{"compound": "tetragonal RbCoO2", "space_group": "P42/m", "method": "r²SCAN+U", "formation energy from the elements [eV/atom]": -1.31}
{"compound": "Ca3Mn2B10", "space_group": "P2/m", "method": "HSE", "calculated Eg [eV]": 0.00}
{"compound": "tetragonal AgCuB2S4", "space_group": "I-4", "method": "r²SCAN, on the structure from r²SCANh", "r2SCAN electronic dielectric constant ε∞": 7.45}
{"compound": "rhombohedral EuCuO2", "space_group": "R-3m", "method": "r²SCAN", "K0 [GPa]": 107}
{"compound": "cubic Na2CrReO6", "space_group": "Fm-3m", "method": "r²SCAN+U", "ρ [g/cc]": 5.76, "ΔE vs. competing phases [meV/atom]": 72}
{"compound": "rhombohedral La2CuGaO6", "space_group": "R-3", "method": "r²SCAN", "calculated direct band gap [eV]": 0.91}
{"compound": "orthorhombic LaCoRuAs2", "space_group": "Cccm", "method": "r²SCAN", "formation energy from the elements [eV/atom]": -0.79}
{"compound": "V3CrAl2C2", "space_group": "P3m1", "method": "r²SCAN", "ρ [g/cc]": 5.00, "ΔE vs. competing phases [meV/atom]": 53, "cohesive energy Ec [eV/atom]": 5.46, "Fermi-level density of states [per eV per atom]": 0.54}